{"compound": "Sc4SBr6", "space_group": "Pbam", "method": "r2SCAN+rVV10", "cell volume per atom [Å^3/atom]": 27.1}
{"compound": "Ir3RhCa2Ge4", "space_group": "P-4m2", "method": "r2SCAN", "mean Bader effective charge QB of Ca [e]": 1.45, "mean Bader effective charge QB of Rh [e]": -0.56, "mean Bader effective charge QB of Ir [e]": -1.20, "mean Bader effective charge QB of Ge [e]": 0.31}
{"compound": "C14H9Cl3N2", "space_group": "P-1", "method": "r2SCAN+rVV10", "electron occupation of the 2p subshell per carbon atom": 2.7, "occupied C 2p band center relative to the valence band maximum [eV]": -5.00, "electron occupation of the 1s subshell per hydrogen atom": 0.7, "occupied H 1s band center relative to the valence band maximum [eV]": -5.87, "electron occupation of the 2p subshell per nitrogen atom": 3.4, "occupied N 2p band center relative to the valence band maximum [eV]": -4.64}
{"compound": "K3HoP2O8", "space_group": "P2_1/m", "method": "r2SCAN shifted to the HSE06 gap", "static refractive index n(0)": 1.64, "high-frequency dielectric constant": 2.68, "n(589 nm)": 1.65, "static electronic birefringence": 0.013, "birefringence at 589 nm": 0.013, "Abbe no.": 73}
{"compound": "Ba2MgReN4", "space_group": "P21/m", "method": "r2SCAN", "maximum ρλ over the transport axes [×10⁻¹⁶ Ω m²]": 51.6}
{"compound": "Pd2ScCa2", "space_group": "P4/mbm", "method": "r2SCAN", "unscreened Drude plasma frequency ħω_p [eV]": 2.86, "minimum principal-axis bare plasma energy ħω_p,min [eV]": 2.73, "lowest plasmon frequency [eV]": 10.05, "plasmonic figure of merit −ε′/ε″ at 633 nm": 0.40, "solar absorptance at zero transmittance [%]": 43, "visible light transmittance of a 10 nm film [%]": 35}
{"compound": "Zn2Ni4Sc3", "space_group": "C2/m", "method": "r2SCAN", "K0 [GPa]": 112}
{"compound": "ZnCaBa", "space_group": "I4mm", "method": "r2SCAN", "wavelength of the reflectance dip [nm]": 670, "reflectance at the local minimum of the reflection spectrum [%]": 61}
{"compound": "IrNi8S8", "space_group": "Fm-3m", "method": "r2SCAN", "rigidity modulus [GPa]": 60.1, "modulus of elasticity [GPa]": 157, "Poisson coefficient": 0.31, "density [g/cm³]": 6.15, "inverse volume compressibility [GPa]": 138, "universal anisotropy index A^U": 0.06}
{"compound": "PI3", "space_group": "P6_3", "method": "r2SCAN with spin–orbit coupling", "magnitude of the valence-band spin splitting [meV]": 130, "energy separation of the spin-split conduction bands [meV]": 34}
{"compound": "In2Ir", "space_group": "I4/mcm", "method": "r2SCAN", "DOS(EF) (with SOC) [per eV per atom]": 0.46}
{"compound": "Ga4Pt3RhLa2", "space_group": "P-4m2", "method": "r2SCAN", "minimum Pt–Ga interatomic distance [Å]": 2.51, "minimum Rh–Ga interatomic distance [Å]": 2.51, "minimum La–Pt interatomic distance [Å]": 3.28}
{"compound": "C2H2N10Rb2", "space_group": "P2_1/c", "method": "r2SCAN", "bandgap (r2SCAN, SOC not included) [eV]": 4.55}
{"compound": "TlCd3(CO3)4", "space_group": "R32", "method": "r2SCAN", "minimum C–O interatomic distance [Å]": 1.28, "minimum Cd–O interatomic distance [Å]": 2.25, "minimum Tl–O interatomic distance [Å]": 2.52}
{"compound": "Al9Rh2La", "space_group": "P6/mmm", "method": "r2SCAN", "E_form [eV per atom]": -0.58}
{"compound": "ordered MgTe0.2Se0.8", "space_group": "P3m1", "method": "HSE06", "computed bandgap [eV]": 2.41}